## Os (space group P63/mmc), free-standing 1.08 nm thick (0001) film, 5 atomic layers, with 7.7 Cl atoms/nm² adsorbed in an ordered layer on the top face, 300 K, current along [11-20]
PBEsol on rescaled r2SCAN geometries results
remark: not checked against measurements; the adsorbed atoms are so close that they probably repel and overlap
conductance per unit width in the ballistic limit: 15.1 G₀/nm
ballistic conductance per unit cross-sectional area: 1.09 ×10¹⁵ S/m²
(G$_{bal}$/A)/(G$_{bal}$/A)_bulk: 0.915
ratio of electrical conductivity to that of the bulk for a common constant relaxation time: 0.630
fraction of the adsorbate-free film's ballistic conductance along the same lattice direction: 0.681

## cleavage of CH$_2$CHCH$_2$* into CH$_2$CHCH* + H* on a δ-Ni$_2$Si(100) slab (cell axes b < a < c) terminated by Ni and pre-covered by 11.5 Si per nm², in-plane cell area 1.05 nm²
harmonic transition-state theory on r2SCAN+rVV10//rev-vdW-DF2 results
remark: the same calculation in rev-vdW-DF2 missed its lab check on clean surfaces' barriers; the surface itself rearranges; the barrier may be too high, as the path starts above the reactants' lowest state
log₁₀ of the forward rate constant k$_f$ (s⁻¹) at 200 °C: -0.6
log₁₀ of the forward rate constant k$_f$ (s⁻¹) at 300 °C: 1.9
log₁₀ of the forward rate constant k$_f$ (s⁻¹) at 400 °C: 3.7

## a single Pt adatom on monolayer 1T-PtS2
r2SCAN+rVV10 results
shortest distance to an S atom at the transition state of the lowest-barrier hop: 2.31 Å
height h at the TS of the most favorable hop, above the top atom of the clean surface: 1.29 Å
net Bader charge at the saddle point of the lowest-energy hopping path: 0.14 e
adatom local spin magnetic moment, magnitude, by Hirshfeld analysis at the saddle of the minimum-barrier hop: 0.00 Bohr magnetons

## reaction Al(Me-amd)(C2H5)2* → Al(Me-amd)(C2H5)* + C2H5* on Al/Cu-terminated η2-CuAl(001) (axes b < c < a), Me-amd: N,N'-dimethylacetamidinate
harmonic transition-state theory on RPBE//rev-vdW-DF2 results
remark: no saddle was found on the path
log₁₀ of the forward rate constant k$_f$ (s⁻¹) at 200 °C: 11.5
log₁₀ of the forward rate constant k$_f$ (s⁻¹) at 300 °C: 12.1
log₁₀ of the forward rate constant k$_f$ (s⁻¹) at 400 °C: 12.5
lg(k$_{rev}$/s⁻¹) at 300 °C, site-normalised, unit coverages: 2.2
log₁₀ of the surface reaction probability per collision from the gas phase at 300 °C: -10.9

## adsorbate-free InP(110), reaction Ga(C2H5)3(g) → Ga(C2H5)2* + C2H5* (dissociative adsorption; Ga(C2H5)2 goes to the P atom and C2H5 to the In atom) at two top atoms that face each other across a trough (bare In and bare P), A = 1.47 nm² per surface cell
rev-vdW-DF2//r2SCAN+rVV10 results
remark: r2SCAN+rVV10 missed its lab check on barriers
activation energy from the adsorbed state: 0.10 eV
apparent activation energy (TS relative to the separated reactants): -1.17 eV
ΔE‡_rev: 0.06 eV
E$_a$,overall (largest energy increase from any state to a later one): 0.10 eV

## α-cristobalite SiO$_2$(101) with 4.9 F per nm² and adsorbed Si$_2$H$_6$, adsorbed without dissociation, 0.61/nm²
r2SCAN+rVV10 results
remark: some Bader basins are ill defined
net atoms-in-molecules (Bader) charge on the adsorbate: 0.03 e

## subsurface interstitial N under the Si-terminated C49-TiSi2(021) surface, axes a < c < b, the most weakly bound atom of an adsorbed layer of 4.9 N atoms/nm² (4 per cell), with the others left on the surface, most stable site 2.37 to 4.73 Å deep
r2SCAN+rVV10 on rescaled rev-vdW-DF2 geometries results
remark: the same calculation in rev-vdW-DF2 missed its lab check on pure metals; the real surface would probably be partly covered by its own adatoms
energy referenced to nitrogen adsorbed on the surface: 2.16 eV

## m-zirconium(IV) oxide, Ga–Cl complex (Ga$_{\mathrm{Zr}}$–Cl$_{\mathrm{O}}$), charge -1, spin 1/2, on the O site with 3 Zr at a mean 2.09 Å, about C1 symmetry, nucleus: Zr with 7 O at 2.03 to 2.32 Å, 3.97 Å from the atom with the most spin
PBEsol on HSE06 geometries results
remark: this charge is never the stable one
Voronoi spin population of the atom: 0.033 electrons

## bixbyite diindium trioxide (space group No. 206), F in an interstitial position, spin magnetic moments of 1 and 0 μB in charge states 0 and -1, respectively
HISS results
remark: the host also self-traps holes; such values missed their lab check
E$_{abs}$ for hole photoemission to the valence band from q = 0 (vertical): 3.31 eV

## magnesium-doped monoclinic Hf$_{0.5}$Zr$_{0.5}$O$_2$, S.G. P21/c, 3.12% cation-site doping, O-site vacancies 1.56% compensating and 1.56% uncompensated, stress-free, Zr$_{16}$Hf$_{15}$MgO$_{62}$ SQS supercell, one configuration
r2SCAN+rVV10 results
cell angle beta: 99.2 °
volume per cation: 34.56 Å^3

## monoclinic P21/c HfO$_2$ with 6.25% cation-site Ca doping and 3.12% of O sites vacant for charge compensation, lattice-matched to the polar phase's (001) plane under +2% biaxial strain, own minimum-energy orientation, cation disorder from a single Hf$_{30}$Ca$_2$O$_{62}$ SQS
DFT (r2SCAN) results
remark: not checked against measurements
ΔE relative to the polar Pca2_1 film: -73.5 meV per formula unit

## c-elemental silicon, Sn–Se complex (Sn$_{\mathrm{Si}}$–Se$_{\mathrm{Si}}$), spin magnetic moments of 1 and 0 μB in charge states +1 and 0, respectively
DD-r2SCAN results
remark: such barriers missed their lab check, and real ones can be far lower
Marcus barrier for electron capture in charge state +1: 0.69 eV

## amorphous InGaZnO_x (In/Ga/Zn molar ratio 3/2/1), O atom (bonded to 2 In and 2 Ga; 2.72 Å from the defect) at an O vacancy holding one H (charge -1; as H on metal; the missing O was bonded to 2 In and 2 Ga; nearest metals Ga at 1.6 Å, Ga at 1.7 Å, In at 2.5 Å, In at 2.9 Å and In at 3.5 Å)
HSE06 on r2SCAN geometries results
remark: such values missed their lab check; a learned potential made the glass; metals trap two of the electrons, and in HSE06 such forms are almost never as stable as charge +1; includes a lasting rearrangement of the glass; the sign means little, as η is near 1
¹⁷O C_Q: 2.37 MHz

## 8-formula-unit CaTiO$_3$ perovskite supercell with 2 Sr substituted for Ca and 2 Zr for Ti, one SQS supercell, zero stress, Cc symmetry, a$_{pc}$ ≤ b$_{pc}$ ≤ c$_{pc}$
DFT (LDA) results
remark: not checked against measurements
lattice constant a: 3.830 Å
unit cell parameter b: 3.830 Å
c-axis lattice constant: 3.889 Å
volume per f.u.: 57.04 Å^3

## the aqueous cleavage of the Si-C bond of SiF3-CH2SiH3 (a cluster model of SiC or SiCO) by HF with H3O⁺, 3 further explicit waters, etchant at 1 mol/L, its parts already together, associative path
r2SCAN-D4/SMD//B3LYP-D4 results
remark: this method missed its lab check; the change with temperature is unreliable
lg(k/s⁻¹) per bond from Eyring theory at 80 °C and c(preassociated etchant) = 1 mol/L: -9.2

## HfZrO4 (space group P21), interstitial Au, an ordered alloy
r2SCAN with HSE06 band edges results
remark: a lower state may be missing; spin-orbit coupling matters here, and is left out; less sure for a partly filled d or f shell; the carriers may be the host's own; the host's gap may be too narrow
transition level ε(1+/3+) measured from the VBM: 1.67 eV
transition level ε(1+/3+) measured down from the CBM: 4.04 eV
transition level ε(1-/1+) measured from the VBM: 3.27 eV
transition level ε(1-/1+) measured down from the CBM: 2.44 eV

## lone B ad-atom directly on TiC(100), with no layer in between
RPBE results
remark: not checked against measurements
ΔE$_{ads}$ from the free atom (negative = exothermic): -5.155 eV

## wolfram (space group No. 229), tin as a solute on the (110) face, Sn embedded in the topmost layer at the base of the step, replacing one W, Sn–Sn spacing 8.2 Å along the step, steps running along [1-11] between 11.6 Å terraces on non-reconstructed vicinal (5 4 -1)
DFT-PBEsol results
remark: the guest largely left this site as it relaxed; converged only to about 0.04 eV
work function minus that of the bare surface: 0.03 eV

## unmodified copper (100), ordered monolayer of the sulfonic acid C10H5F17O3S (R-SO3H → RSO3* + ½ H2, R = 1H,1H,2H,2H-perfluorodecyl), 2.25 molecules/nm², 1 per cell
r2SCAN+rVV10 on rev-vdW-DF2 geometries results
remark: not checked against measurements
per-molecule reaction energy ΔE$_r$ (from the uncoated surface and gaseous reactant, ΔE$_r$ < 0 favorable): -2.32 eV
WF of the uncoated surface: 4.65 eV

## clean GaN(10-10) surface, ordered monolayer of the carboxylic acid C13H23F3O2 (R-COOH → RCOO* + H*, R = 12,12,12-trifluorododecyl, H* on a surface anion), 4.06 molecules/nm², 2 per cell
BEEF-vdW on rev-vdW-DF2 geometries results
remark: this kind of calculation missed its lab check; such changes were mostly too negative
coating-induced vacuum level shift without band bending: 0.35 eV

## amorphous gallium zinc oxide with an atomic Ga:Zn ratio of 5:1, Ga atom (bonded to 5 O; to 4 O without the defect; 1.77 Å from the defect) at an O vacancy (charge +2; the missing O was bonded to 3 Ga; nearest metals Ga at 1.8 Å, Ga at 2.0 Å, Ga at 2.4 Å, Ga at 3.2 Å and Ga at 3.2 Å)
DFT (r2SCAN) results
remark: not checked against measurements; a learned potential made the glass; without the cell's charged background, about 0.2 eV higher per unit of positive charge; with the core hole its sign may differ
initial-state Ga 1s core-level binding energy shift relative to the Ga average in the defect-free film: -0.07 eV
initial-state Ga 1s core-level binding energy shift relative to the same atom in the defect-free structure: 0.00 eV

## gas-phase oxidative addition Rh(C2H4)Cp + SiHCl3 → RhH(SiCl3)(C2H4)Cp
ωB97X-D3(BJ) results
singlet TS entropy relative to isolated reactants (T = 298 K, p = 1 bar): -172.3 J/(mol K)
ZPE contribution to ΔH‡ relative to the separated reactants on the singlet surface: 1.8 kJ mol⁻¹

## bare NiSi(010), in the setting Pnma, whose b is the shortest axis, C atom (bonded to H, O and 2 C; one of 4 alike) of intact adsorbed Ti(OiPr)4, coverage 0.44 per nm²
r2SCAN on r2SCAN+rVV10 geometries results
remark: the thin slab distorts; the surface is metastable, as it has a lower form; partly dissociated, with a bond stretched by over 18%
C Bader charge (ground state): 0.44 e
net Bader charge of the core-ionized carbon atom, core-hole charge included: -0.64 e
Bader electrons gained by the adsorbate upon core-hole creation (overestimates the charge transfer): 0.50
max–min spread in initial-state C 1s chemical shifts among like atoms: 0.39 eV

## amorphous Ga2O3, O atom (bonded to 3 Ga; 3.95 Å from the defect) (the lower in coupling of 2 such) at interstitial H (charge +1; as a hydroxyl; nearest metals Ga at 2.4 Å, Ga at 2.5 Å, Ga at 2.7 Å, Ga at 3.0 Å and Ga at 3.5 Å)
LAK on r2SCAN geometries results
remark: such values missed their lab check; a learned potential made the glass; includes a lasting rearrangement of the glass; the sign means little, as η is near 1
¹⁷O C_Q: -4.20 MHz

## AlN, layered hexagonal, buckling suppressed by constraint, cation-site dopants Mg (16.7%) and Sn (16.7%), stress-free, Al$_{32}$Mg$_8$Sn$_8$N$_{48}$ SQS supercell, one configuration
r2SCAN+rVV10 results
remark: not checked against measurements
a: 3.396 Å
c-axis lattice parameter: 4.324 Å

## amorphous indium gallium oxide with an atomic In:Ga ratio of 1:1, O atom (bonded to 3 In and 1 Ga; 2.62 Å from the defect) at interstitial H (charge -1; as H on metal; nearest metals Ga at 1.5 Å, In at 2.0 Å, In at 2.8 Å, Ga at 3.1 Å and In at 3.5 Å)
DFT (r2SCAN) results
remark: not checked against measurements; a learned potential made the glass; usually not the lowest form at this charge; without the cell's charged background, about 0.2 eV higher per unit of positive charge; with the core hole its sign may differ
initial-state O 1s core-level binding energy shift relative to the O average in the defect-free film: -0.19 eV
initial-state O 1s core-level binding energy shift relative to the same atom in the defect-free structure: -0.06 eV

## borosilicate glass with an atomic ratio B:Si = 4:15 (modeled as Si$_{30}$B$_8$O$_{72}$), one He atom
rev-vdW-DF2 on r2SCAN+rVV10 geometries results
remark: not checked against measurements; the glass is a bond-switching model
gas permeation barrier, taken as the maximum insertion energy along the easiest path through the glass with respect to the free gas (median of 5 supercells): 0.27 eV
median diffusion barrier over 5 cells (highest point on the lowest-barrier path through the glass, relative to the lowest-energy site): 0.30 eV

## distorted-rutile niobium(IV) oxide (space group No. 88), Li in an interstitial position
DFT (r2SCAN) results
Q$_{Bader}$(Li), q = +1: 0.88 e

## ferroelectric orthorhombic hafnium(IV) oxide, Ta–Al complex (Ta$_{\mathrm{Hf}}$–Al$_{\mathrm{Hf}}$), lowest-energy configuration for each charge state
DFT (r2SCAN) results
remark: not checked against measurements
relaxation volume in charge state 0: -6.0 Å^3
dE_f/dε for biaxial strain in the (001) plane, tension positive, q = 0: 92 meV/%
strain derivative of the defect formation energy under uniaxial tension along [100], charge state 0: -17 meV/%

## dissociation of adsorbed O$_2$ into 2 adsorbed O atoms on Ir(211) at an EtCp coverage of 1.6 nm⁻², in-plane cell area 1.82 nm²
r2SCAN+rVV10//rev-vdW-DF2 results
remark: the same calculation in rev-vdW-DF2 missed its lab check on clean surfaces' barriers; no saddle was found on the path
maximum energy along the proposed path relative to the separately adsorbed products: 2.87 eV
top of the proposed energy profile, with the gas-phase reactant as the zero of energy: -2.63 eV

## wet-etch step in which aqueous HF$_2$⁻ breaks the Ga-N bond of the GaN cluster model Ga(NH$_2$)$_2$(NH$_3$)-NHGa(NH$_2$)$_2$(NH$_3$), 3 additional explicit water molecules, 1 M etchant, pathway in which the metal first binds the incoming group
r2SCAN-D4/SMD//B3LYP-D4 results
remark: this method missed its lab check; includes the metal's uptake of water; the metal may hold too few waters; forms with a further bridge, which can be much lower, were left out
Gibbs free energy of association of the separated reactants into the reactant complex at 25 °C: -128.9 kJ mol⁻¹
G(TS1) − G(separated reactants) for Ga–F formation at 25 °C: -92.1 kJ mol⁻¹
G$_{rel}$ of the intermediate after coordination of a new non-water ligand to the metal and before bond cleavage (25 °C, reference: separated reactants): -113.7 kJ mol⁻¹
ΔG$_{TS2}$ relative to the free reactants (Ga-N breaking, T = 25 °C): -75.9 kJ mol⁻¹
ΔG of the product complex vs. separated reactants (25 °C): -119.9 kJ mol⁻¹

## rutile GeO$_2$ (P42/mnm) doped with H on 1.04% of the O sites (7.5×10²⁰ cm⁻³), periodic charge-neutral doping, pristine r2SCAN lattice constants, SOC not included
DFT (r2SCAN) results
remark: the same calculation in HSE06 missed its lab check
computed Δ(E$_C$ − E$_V$) of the pristine host with the same density n of jellium-compensated electrons: 0.001 eV
absorption-edge upshift ΔE (undoped host + jellium, same electron concentration n): 1.050 eV
electron optical effective mass (undoped host, same electron concentration, jellium background): 0.412 mₑ
unscreened plasma energy ħω_p of the undoped host at the same electron density in jellium: 1.58 eV